Computed values

Crystal	Case	Method	Remark	Vacuum level offset between the modified and unmodified surfaces (modified minus unmodified), referenced to the bulk-like region of the slab [eV]
Cl-saturated Ge(111) (one Cl bonded to each top Ge atom) after 4.8 Cl per nm² has been adsorbed	periodic surface cell, 1.25 nm² in area	rev-vdW-DF2//r2SCAN+rVV10	a rebuilt layer, which a real surface needn't reach; r2SCAN+rVV10 missed its lab check on level shifts	0.02
diamond(100)-(2×1), with one H on each dimer atom, after replacing 7.9 H per nm² by F	1.01 nm² cell	HSE06//r2SCAN+rVV10	r2SCAN+rVV10 missed its lab check on level shifts	2.47